Compound	Case	Functional	Remark	Average effective coordination number of Mg	Mean Mg–ligand bond length [angstrom]	Mean QTAIM charge of Mg [e]	d_min(Mg–V_O) [angstrom]	Average change in host bond vectors far from the dopant sites [angstrom]
a free-standing (100) film of 6 cation layers cut from polar orthorhombic (Pca21) ZrO2	polar axis c, 1×2 cell, bare, doped with 1 Mg for Zr and 1 O vacancy per 51 Å² cell, dopants in the second cation layer	r2SCAN+rVV10	not checked against measurements	4.8	2.002	1.68	2.20	0.06